Calculated properties

fluorite-type NiSi<sub>2</sub> (111) surface
functional: RPBE
ΔE_O (RPBE): 0.39 eV

PdCsTe (100) surface [P2<sub>1</sub>/c, No. 14]
functional: RPBE
ΔE_O (RPBE): 1.52 eV